Simulation summary

PBE0-D3(BJ)/SMD//B3LYP-D4 run on Ge(GeH₃)(SiH₃)₂-H + H2O (aqueous Ge-H cleavage, SiGe cluster model), pure water, 3 explicit water molecules added, direct reaction, no adduct formed (remark: this method missed its lab check; ωB97M-V's barriers for Ge and SiGe are far above those from measured etch rates) finished: Gibbs energy barrier at 25 °C (largest rise from the reactants or any minimum reached first) = 184.1 kJ/mol, log10 of the Eyring rate per bond in s⁻¹ (25 °C, in pure water) = -19.5
rev-vdW-DF2 run on ZB ZnS(110) at a coverage of 1 H₂S per top-layer Zn (2/3 as H₂S*, 1/3 as SH* + H*), band of the wag of SH2 bonded to Zn (mixed with the rock of SH2 bonded to Zn; the higher in wavenumber of 2 such; one mode per cell) at the reacting site before the step S-H* + HfCl4 → S-HfCl3* + HCl, 1.2 nm² surface cell finished: harmonic wavenumber = 610 cm-1
optB88-vdW//rev-vdW-DF2 run on bond-breaking step MoOF₄* → MoOF₃* + F* on aluminum-precovered molybdenum (110), 14.3 Al nm⁻², supercell area of 1.12 nm² (remark: the same calculation in rev-vdW-DF2 missed its lab check on clean surfaces' barriers; an adsorbed state may be short-lived; it may split as it lands) finished: activation barrier from the adsorbed reactant = 0.29 eV
PBEsol on HSE06 geometries run on 4H-SiC, (Be_Si + B_C) complex, 4H polytype, charge 0, spin 1/2, on the hexagonal site of Si and the quasi-cubic site of C, about Cs symmetry, nucleus: Si with 4 C at 1.86 to 1.90 Å, 3.68 Å from the atom with the most spin, mean of 2 alike (remark: this charge is never the stable one; probably depends on the cell's size) finished: net spin on the atom (in its Voronoi cell) = 0.003 electrons
r2SCAN+rVV10 run on (101)-oriented alpha-cristobalite SiO₂ with 4.9 Q3 Si-OH surface sites per nm², band of the antisymmetric C-H stretch of CH3 bonded to Al (8 modes per cell) at the reacting site after the step O-SiMe3* + Al2Me6 → O-Al2Me5* + SiMe4 (earlier: SiMe3(NMe2) binds at O-H and loses NMe2 as HNMe2), 1.6 nm² surface cell (remark: not checked against measurements; the product may have lower forms) finished: infrared intensity (per cell, field normal to the surface) = 38 km/mol
HSE06 hybrid DFT run on monoclinic HfO2 (P21/c), C on O's site next to Lu on Hf's site, charge 0, spin 1/2, on the O site with 3 Hf at a mean 2.08 Å, about C1 symmetry, nucleus: O with 3 Hf at 2.04 to 2.13 Å, 2.72 Å from the atom with the most spin finished: principal ¹⁷O hyperfine value (smallest in size) = -4.82 MHz, principal ¹⁷O hyperfine value (middle in size) = -5.16 MHz, principal ¹⁷O hyperfine value (largest in size) = -17.7 MHz, core-polarization part of the isotropic ¹⁷O hyperfine coupling = 3.23 MHz
HSE06 on r2SCAN+rVV10 geometries run on wurtzite AlN with Sb on 8.33% of the cation sites, stress-free, one quasi-random Al44Sb4N48 cell (remark: this method missed its lab check) finished: calculated band gap (counting any defect levels) = 1.88 eV
HSE06 + one-dimensional multiphonon theory run on diamond cubic Si, (Oᵢ + In_Si) complex, total spin moment of 0 μB in the +1 charge state and 1 μB in the 0 charge state (remark: such values missed their lab check badly, and real capture can be far faster) finished: direct multiphonon capture cross-section at 300 K (hole capture at charge 0) = 9.3e-15 cm², direct multiphonon capture cross-section at 150 K (hole capture at charge 0) = 7.8e-15 cm², direct multiphonon capture cross-section at 450 K (hole capture at charge 0) = 8.4e-15 cm², direct multiphonon capture coefficient at 300 K (hole capture at charge 0) = 1.4e-07 cm³/s, activation energy of the capture cross-section near 300 K (hole capture at charge 0) = 0.00 eV
optB88-vdW//rev-vdW-DF2 run on CoCl₂ + SiCl₃ → CoCl + SiCl₄ reaction with all species adsorbed on Co/Si-terminated CoSi₂(110) (remark: the same calculation in rev-vdW-DF2 missed its lab check; the saddle is only one stage's, and another may be higher; a much lower path may exist; DFT didn't follow the whole path) finished: activation barrier from the separately adsorbed reactants = 2.07 eV
r2SCAN with HSE06 band edges + a polaron self-interaction correction run on GaAl₇N₈ (Cm), Ag_Ga, chemically ordered alloy finished: zero phonon line (electron capture at charge -1) = 2.32 eV, relaxation energy (electron capture at charge -1) = 0.62 eV, mean phonon energy (electron capture at charge -1) = 77 meV, lower bound on the Huang Rhys factor (electron capture at charge -1) = 8.0, classical barrier to nonradiative capture (electron capture at charge -1) = 1.17 eV, emission width at 300 K (electron capture at charge -1) = 0.54 eV
r2SCAN ΔSCF on r2SCAN+rVV10 geometries run on AlN(10-10), with one OH on each top Al and one H on each top N, N atom (in C6H18N3Ti; bonded to 2 C and Ti; one of 3 alike) of the adsorbed product of the step O-H* + Ti(NMe2)4 → O-Ti(NMe2)3* + HNMe2, coverage 1.08 per nm² (remark: not checked against measurements; the surface is metastable, as it has a lower form; the product may have lower forms) finished: core-level N 1s binding-energy shift (relative to N bonded to 2 C and Ti in gaseous Ti(NMe2)4) = 0.01 eV, initial-state part of the N 1s shift (relative to N bonded to 2 C and Ti in gaseous Ti(NMe2)4) = 0.81 eV, final-state (screening) part of the N 1s shift (relative to N bonded to 2 C and Ti in gaseous Ti(NMe2)4) = -0.80 eV
r2SCAN meta-GGA run on a-InGaZnO₄ (cooling rate 3 K/ps), 17 O atoms (those within 4 Å of the defect) at an O vacancy with one H 2.3 Å away (charge -1; as H on metal; the missing O was bonded to 2 In and 1 Ga; the metals nearest to the vacant site are Ga at 1.4 Å, In at 1.8 Å, In at 2.2 Å, Ga at 3.3 Å and Zn at 3.5 Å) (remark: not checked against measurements; a learned potential made the glass; metals trap two of the electrons, and in HSE06 such forms are almost never as stable as charge +1; without the cell's charged background, about 0.2 eV higher per unit of positive charge) finished: mean initial-state O 1s binding-energy shift (relative to the same atoms without the defect) = -0.13 eV
r2SCAN meta-GGA run on Ag segregated at the Σ3 (112)[11̄0] symmetric tilt grain boundary in fcc Ir, A = 0.72 nm² per solute (remark: not checked against measurements) finished: free-surface segregation energy from a substitutional site in bulk Ir (negative if bound) (solute at its most stable site on either fracture surface) = -2.06 eV
r2SCAN+rVV10 run on α-PdCl₂, (110) surface, reaction Pd(NMe3)* + 2 Cl* → Pd vacancy + PdCl2(NMe3)(g) at a top Pd atom (originally bonded to 4 Cl), 1.55 nm² supercell (remark: not checked against measurements; a state may be metastable) finished: desorption energy of the etch product = 3.88 eV
r2SCAN with HSE06 band edges run on ScAl₇N₈ (Cm), Bi_Sc, chemically ordered alloy (remark: a charge may not be stable) finished: lowest stable charge = -2 e
r2SCAN+rVV10 run on Mg_3/hydroxylated α-Al₂O₃(0001) with 15.3 μ-OH per nm², energetically preferred 3D or upright adsorption geometry (remark: may include a change of the surface itself) finished: shortest Mg-Mg distance within the cluster = 3.01 Å, shortest distance to a surface O atom = 2.09 Å, net Bader charge on the cluster = 0.57 e, net Hirshfeld spin moment on the cluster = 0.0 μB, adhesion energy against the free cluster frozen in this shape (positive if bound) = 1.81 eV
HSE06 hybrid DFT run on C dangling bond (backed by three C) with added H near the interface of SiO2 on diamond(111), 0.9 Å into the diamond from interface 2 (remark: one site in one model; a lower structure may be missing; not checked against measurements) finished: passivation reaction energy (negative if exothermic) exchanging atoms with H2 molecules (Fermi level at mid-gap of diamond) = -2.23 eV
PBEsol on HSE06 geometries run on monoclinic Ga₂O₃, (S_O + N_O) complex, charge 0, spin 1/2, on the O site with 3 Ga at a mean 1.91 Å and the O site with 3 Ga at a mean 1.87 Å, about C1 symmetry, nucleus: Ga with 4 O at 1.83 to 1.86 Å, 3.29 Å from the atom with the most spin (remark: this charge is never the stable one) finished: net spin on the atom (in its Voronoi cell) = -0.001 electrons
r2SCAN-D4/SMD//B3LYP-D4 run on acidic Ta–N hydrolysis of TaO(OH)₂-NHTaO(OH)₂ (oxidized Ta nitride surface cluster) with H₃O⁺(aq), 1 M etchant, +3 explicit H2O, hydrolytic cleavage (remark: this method missed its lab check; includes the metal's uptake of water; the metal may hold too few waters; forms with a further bridge, which can be much lower, were left out) finished: Gibbs energy of the reactant complex relative to the separated reactants (25 °C) = -123.7 kJ/mol, Gibbs energy of the transition state relative to the separated reactants (Ta-N breaks, 25 °C) = -81.3 kJ/mol, Gibbs energy of the product complex relative to the separated reactants (25 °C) = -175.2 kJ/mol
PBEsol on rescaled r2SCAN geometries run on Cu2Al3 (P-3m1), free-standing 2.91 nm thick (10-10) film, 25 atomic layers, both faces Al-terminated, 300 K, current along [1-210] (remark: not checked against measurements) finished: ballistic conductance per width = 20.6 G₀/nm, ballistic conductance per cross-sectional area = 0.549 ×10¹⁵ S/m², ratio to the bulk's ballistic conductance per area = 0.946, ratio to the bulk's conductivity (at the same constant relaxation time) = 0.740
HSE06 hybrid DFT run on hexagonal La₂O₃, (N_O + Hf_La) complex, charge +1, spin 1/2, on the O site with 6 La at a mean 2.73 Å, about C1 symmetry, nucleus: Hf with 5 O at 2.04 to 2.19 Å and 1 N at 2.32 Å, part of the defect, 2.32 Å from the atom with the most spin (remark: this charge is never the stable one) finished: net spin on the atom (in its Voronoi cell) = -0.012 electrons, net s spin on the atom (in its PAW sphere) = -0.001 electrons, net d spin on the atom (in its PAW sphere) = -0.011 electrons
r2SCAN meta-GGA run on model 2 of an O vacancy with added 2 H near the a-HfO₂/a-SiO₂ interface, in the amorphous HfO₂, 1.0 Å away from interface 1 (remark: one site in one model; a lower structure may be missing; the passivant doesn't stay bonded at the defect; a nearby site is lower; a lower state of another sort isn't counted; not checked against measurements) finished: binding energy (positive if bound) relative to 2 separate atoms of interstitial H 5.0 Å into the amorphous HfO2 (Fermi level at the VBM of amorphous HfO2) = -0.49 eV
transition-state theory on r2SCAN+rVV10 run on bare Ge(100) surface with buckled (asymmetric) dimers ordered p(2×2), reaction NH3 → NH2* + H* (dissociative adsorption), 1.28 nm² supercell (remark: this method missed its lab check on barriers) finished: log10 of the rate of crossing the barrier in s⁻¹ (from the gas at 1 Torr, per free site, 300 °C) = 2.0, log10 of the rate of crossing the barrier in s⁻¹ (from the gas at 1 Torr, per free site, 400 °C) = 2.0, log10 of the rate constant of crossing the barrier in s⁻¹ (from the adsorbed state, 100 °C) = -2.4, log10 of the rate constant of crossing the barrier in s⁻¹ (from the adsorbed state, 200 °C) = 0.6, log10 of the rate constant of crossing the barrier in s⁻¹ (from the adsorbed state, 300 °C) = 2.6, log10 of the rate constant of crossing the barrier in s⁻¹ (from the adsorbed state, 400 °C) = 4.0
r2SCAN meta-GGA run on NbSi2 (P6222), Y on Si's site, rich limits set by the pure elements or spontaneous vacancies, ignoring other compounds (remark: not checked against measurements) finished: solution energy (Nb-rich, Y from bulk Y) = 2.05 eV, solution energy (Si-rich, Y from bulk Y) = 2.86 eV
LAK on r2SCAN geometries run on amorphous oxide with a metal composition of In:Ga:Zn = 1:3:6, Zn atom (bonded to 3 O and 1 H; to 4 O without the defect; 1.93 Å from the defect) at an O vacancy holding one H (charge -1; as H on metal; the missing O was bonded to 1 Ga and 2 Zn; nearest metals Ga at 1.8 Å, Zn at 1.9 Å, Zn at 2.5 Å, Ga at 2.9 Å and Zn at 3.4 Å) (remark: such values missed their lab check; a learned potential made the glass; it may ionize in a larger cell; metals trap two of the electrons, and in HSE06 such forms are almost never as stable as charge +1) finished: quadrupole coupling C_Q of ⁶⁷Zn = 31.0 MHz
ωB97M-V/SMD//B3LYP-D4 run on third transition state in the aqueous cleavage of the Ge-Ge bond of Ge(OGeH3)2(GeH3)-GeH3 (a cluster model of germanium under its native oxide) by F⁻, 3 further explicit waters, etchant at 1 mol/L, direct path with no adduct; at this point: H transfer finished: intrinsic atomic orbital charge on the central Ge = 1.34 e, intrinsic atomic orbital charge on the leaving Ge = -0.13 e
optB88-vdW//rev-vdW-DF2 run on Ti(CH3NCH2)(N(CH3)2)2Cp adsorbed on Si/Ti-terminated C54-TiSi2(131) (axes a < b < c) (remark: the same calculation in rev-vdW-DF2 missed its lab check; a bond is so stretched that an adsorbate may be little more than its pieces) finished: formation energy (against Ti(s), CH4(g), NH3(g) and H2(g)) = 6.74 eV
HISS run on Ga interstitial near the amorphous HfO₂/amorphous InGaZn₄O₇ interface, 5.0 Å into the amorphous HfO2 from interface 1, bonded to 6 O at charge +3, Fermi level at the VBM of amorphous InGaZn4O7, against α-Ga (remark: one site in one model; a hybrid's energy for a metal is a doubtful reference; not checked against measurements) finished: formation energy (charge +3) = -9.87 eV
r2SCAN + transition-state theory with a kT/h prefactor run on O3≡Si• dangling bond near the SiO₂/Si₀.₇₅Ge₀.₂₅(110) interface, with the Si₀.₇₅Ge₀.₂₅ pseudomorphically strained to Si, 4.3 Å into the amorphous SiO2 from interface 2, total charge 0, reaction: Si-F + H2O → Si-OH + HF (remark: one path at one site in one model; not checked against measurements) finished: log10 of the zero-point-corrected forward rate per second (at 125 °C) = -1.9, log10 of the zero-point-corrected forward rate per second (at 400 °C) = 4.4, log10 of the zero-point-corrected reverse rate per second (at 125 °C) = 4.7, log10 of the zero-point-corrected reverse rate per second (at 400 °C) = 8.3
rev-vdW-DF2 run on SiFN(CH₃)₂/NiSi(010) (Ni/Si-terminated, axis convention b < a < c) (remark: this method missed its lab check) finished: formation energy (against CH4(g), NH3(g), SiH4(g), HF(g) and H2(g)) = -1.58 eV
HSE06 hybrid DFT run on BN (F4̄3m), (C_N + C_B) complex, charge +1, spin 1/2, about Cs symmetry, nucleus: C with 1 C at 1.50 Å and 3 B at 1.59 to 1.72 Å, part of the defect and with the most spin finished: isotropic ¹³C hyperfine coupling a = 15.9 MHz, axial ¹³C hyperfine coupling b (A∥ = a + 2b) = 37.9 MHz, net spin on the atom (in its Voronoi cell) = 0.315 electrons, net s spin on the atom (in its PAW sphere) = 0.009 electrons, net p spin on the atom (in its PAW sphere) = 0.209 electrons
r2SCAN meta-GGA run on antiferrodistortive SrTiO₃, Re_Ti, total spin moment of 2 μB in the +1 charge state and 3 μB in the 0 charge state (remark: depends on the cell's size; may include a distortion of the host itself; such values missed their lab check) finished: relaxation energy (charge +1, from the geometry of charge 0) = 0.70 eV, Huang Rhys factor (charge +1, from the geometry of charge 0) = 12, effective phonon energy (charge +1, along the +1/0 configuration coordinate) = 43 meV, relaxation energy (charge 0, from the geometry of charge +1) = 0.64 eV, Huang Rhys factor (charge 0, from the geometry of charge +1) = 11, effective phonon energy (charge 0, along the +1/0 configuration coordinate) = 41 meV